DFT results

At the HISS level, a native carbon interstitial (C_i) in 4H-carborundum (net magnetization 1 μB (q = +1), 2 μB (q = 0)) (remark: the spin is unsure; such values missed their lab check) shows a relaxation energy in charge state +1, from the equilibrium geometry of charge state 0 of 0.50 eV, a Huang-Rhys parameter for charge state +1, from the relaxed geometry of charge state 0 of 6.6, an effective vibrational energy ħΩ of the charge +1 state along the +1/0 configuration coordinate of 71 meV, a relaxation energy in charge state 0, from the equilibrium geometry of charge state +1 of 0.53 eV, a Huang-Rhys parameter for charge state 0, from the relaxed geometry of charge state +1 of 6.6 and an effective vibrational energy ħΩ of the charge 0 state along the +1/0 configuration coordinate of 75 meV.